crystal	case	functional	largest bromine–silicon–carbon bond angle [degrees]
gaseous SiMeBr3⁻	doublet, anion of: tribromo(methyl)silane	ωB97X-D3(BJ)	103